First-principles data

When the reaction Mo(C6H6)(C6H6·H)* + H2 → MoH(C6H6)(C6H6·H)* + H* (with that H on an atom that held the fragment, and then MoC12H14 leaves to the gas) on amorphous SiO2 with 4.1 OH per nm², carrying the product of O-H* + Mo(C6H6)2 → O-Mo(C6H6)(C6H6·H)* (1.45 nm² supercell, gas pressure 10 Pa) is calculated with transition-state theory on r2SCAN+rVV10 (remark: not checked against measurements; one patch of a glass that a learned potential made; the precursor's own reaction is doubtful; the slab has a lower form; with estimated vibrations), the Arrhenius activation energy for product desorption into the gas phase at 250 °C is 1.28 eV, the log10 of the pre-exponential factor for product desorption in s⁻¹ at 250 °C is 19.3 and the common logarithm of k_des in s⁻¹ for the volatile product at 250 °C is 6.9.